DFT results

Hf₅Si₃ (101̄2) surface (P6₃/mcm) by r2SCAN => work function 3.97 eV